{"formula": "YScInN3", "case": "(110) film, about 10 Å thick", "xc": "DFT-PBE", "ionisation energy [eV]": 3.71}
{"formula": "(010) Cd₃Zn₂Se₄Te surface", "sg": "Cm, monoclinic", "case": "thickness t = 6.5 Å", "xc": "DFT-PBE", "ionisation energy [eV]": 5.57}
{"formula": "(010) M'-type yttrium tantalate surface", "case": "thickness t = 16.3 Å", "xc": "DFT-PBE", "ionisation energy [eV]": 7.60}
{"formula": "(010) AlGa₂As₃ surface", "sg": "Cmc2₁, orthorhombic", "case": "thickness t = 10.4 Å", "xc": "HSE06@PBE", "ionisation energy [eV]": 5.40}
{"formula": "(110) rock salt lithium chloride surface", "sg": "Fm3̄m, cubic", "case": "thickness t = 9.0 Å", "xc": "DFT-PBEsol", "ionisation energy [eV]": 6.60}
{"formula": "(010) B₄N₃P surface", "sg": "Cm, monoclinic", "case": "thickness t = 5.5 Å", "xc": "DFT-PBE", "remark": "doubtful: the cells may differ in a second way, such as a distortion that only some of them made, so their differences needn't come from the stated change", "ionisation energy [eV]": 5.75}
{"formula": "(110) rock salt aluminum nitride surface", "case": "thickness t = 4.3 Å", "xc": "DFT-HSE06", "ionisation energy [eV]": 5.11, "expt.": "AlN (P63mc): ionisation energy = 9.5 eV (air-exposed epitaxial film, unchanged after sputter and anneal, synchrotron ARUPS)"}
{"formula": "(110) B3 aluminum arsenide surface", "case": "thickness t = 4.1 Å", "xc": "HSE06@PBE", "ionisation energy [eV]": 6.07, "expt.": "AlAs (F-43m): ionisation energy = 6 eV"}
{"formula": "(110) CaAl₂C₂ surface", "sg": "P2/m, monoclinic", "case": "thickness t = 5.0 Å", "xc": "DFT-PBE", "ionisation energy [eV]": 3.24}
{"formula": "silica (SiO₂)", "sg": "Pna2₁, orthorhombic", "case": "(010) slab, thickness t = 10.6 Å", "xc": "HSE06@PBE", "ionisation energy [eV]": 9.41, "expt.": "SiO2 (amorphous): ionisation energy = 9.4 eV"}
{"formula": "(001) rock salt rubidium chloride surface", "case": "thickness t = 16.3 Å", "xc": "DFT (LDA)", "ionisation energy [eV]": 6.22}
{"formula": "(010) Ga₃AlN₃P surface", "sg": "Cm, monoclinic", "case": "thickness t = 8.3 Å", "xc": "DFT-HSE06", "ionisation energy [eV]": 5.66}